{"formula": "BaGa2", "sg": "Fd-3m, cubic", "xc": "LAK", "enthalpy of formation [eV per atom]": -0.38}
{"formula": "TiVMoCo", "sg": "F-43m, cubic", "xc": "SG4", "lowest optical phonon frequency at Γ (imaginary shown as negative) [cm^-1]": 222.4}